{"formula": "thermal ALD of Ni on Ni(111) from Ni(dmap)2, then CH3CH(CH3)OH", "case": "doses: 10 Pa for 2 s then 100 Pa for 10 s, with 5 s purges, dmap: 1-dimethylamino-2-propoxide", "xc": "a mean-field microkinetic model on rev-vdW-DF2 (worse than guessing on published processes)", "remark": "this model missed its lab check; may miss an oxide, with no Hubbard U; the model has no sink for the precursor's carbon, so any that stays limits growth; no growth of Ni, with solid C favoured; that may be false, as this functional puts deposition too far uphill; the precursor alone deposits more if its residues can form a compound; not yet steady", "net Ni loading per cycle at T = 300 °C [atoms/nm²]": 0.12}
{"formula": "thermal ALD of NiSi on Ni/Si-terminated NiSi(010) (axes b < a < c) from NiCp2, then Si2H6", "case": "doses: 10 Pa for 2 s then 100 Pa for 10 s, with 5 s purges", "xc": "a mean-field microkinetic model on rev-vdW-DF2 (worse than guessing on published processes)", "remark": "this model missed its lab check; growth from the precursor alone may be false; the model has no sink for the precursor's carbon, so any that stays limits growth; no growth of NiSi, with solid C favoured; that may be false, as this functional puts deposition too far uphill; a gap in growth may be false, as a full layer can jam in the model", "net Ni loading per cycle at T = 200 °C [atoms/nm²]": 0.00, "net Si loading per cycle at T = 200 °C [atoms/nm²]": 0.00, "net Ni loading per cycle at T = 300 °C [atoms/nm²]": 0.00, "net Si loading per cycle at T = 300 °C [atoms/nm²]": 0.00}
{"formula": "thermal ALD of NiSi2 on Si-terminated NiSi2(111) using NiCl2, SiHCl3 and H2 in sequence", "case": "doses: 10 Pa for 2 s then 100 Pa for 10 s then 100 Pa for 10 s, with 5 s purges", "xc": "a mean-field microkinetic model on r2SCAN+rVV10//rev-vdW-DF2 (worse than guessing on published processes)", "remark": "this model missed its lab check; growth may be false or begin too cold, as the functionals may put it too far downhill; growth from the precursor alone may be false; some by-products' volatility is assumed; saturation is unsure, as dense layers rebuild the surface; self-limited growth, off the film's composition", "net Ni loading per cycle at T = 300 °C [atoms/nm²]": 1.2, "net Si loading per cycle at T = 300 °C [atoms/nm²]": 0.61}